NaCdInCl₆ (space group No. 149) by DD-r2SCANH → computed direct gap Eg,dir 6.585 eV
SnGe (space group No. 38), under uniaxial strain of -1.5% in the [100] direction, other dimensions fixed by PET-OMAD-S (machine-learned potential) → energy relative to the unstrained structure 1.037 meV/atom, tension-positive uniaxial stress -0.944 GPa
Pt₃Pd₄Cu (space group No. 139), at p = 15 GPa by EAM (force field) → mean atomic volume 13.6 Å3/atom
Li₄CoN₂ (space group No. 71) by r2SCAN+rVV10 → maximum site-projected spin moment 2.219 μB